hexagonal CaPd6As4 (P-6m2), neutral V_{Pd} (11-fold site), 33-atom cell, from the pure elements by PET-OMAD-S (machine-learned potential) -> energy of formation 0.92 eV
tetragonal PtPd3Ni4 (I4/mmm) by AM05 -> N(E) within ~0.2 eV of EF 1.665 states/eV per atom, spin polarization P close to the Fermi level -71.12 %, largest atomic spin magnetic moment 0.770 μB
B2 NpTe, (110) facet, 7.8 Å film by PBEsol -> work function Φ 3.24 eV
hexagonal CaRh6As4 (P-6m2), neutral V_{As} (6-fold site), 33-atom cell by r²SCAN -> average nearest-neighbor outward relaxation at the defect site 0.045 Å, maximum host-atom displacement 0.185 Å
chalcopyrite AgInS2, Ta_{In}, 1 in 8 by rev-vdW-DF2 (remark: doubtful: the moment doesn't fit the electron count, so bands are partly filled on this k-mesh) -> theoretical largest gap near EF 0.612 eV, theoretical E_gap (HOMO-LUMO) 0.000 eV; vs lab value: undoped AgInS2 (tetragonal chalcopyrite, I-42d): band gap = 1.87 eV
orthorhombic GaO (Immm), (010) facet, 9.9 Å film by PBEsol -> E_vac − E_CBM 3.40 eV
monoclinic Fe2Co4Pd3Pt3 (Cm) by PBEsol -> net magnetization 1.22 μB per atom
monoclinic CaTiF6 (C2/m), (100) facet, 12.3 Å film by PBEsol -> E_vac − E_CBM 4.62 eV